pristine Mo(110), methanethiol adsorbed, in-plane cell area 1.12 nm² | r2SCAN+rVV10 | shortest distance from the molecule's S to the surface's Mo: 2.43 angstrom | net Bader charge of the adsorbed molecule: -0.20 e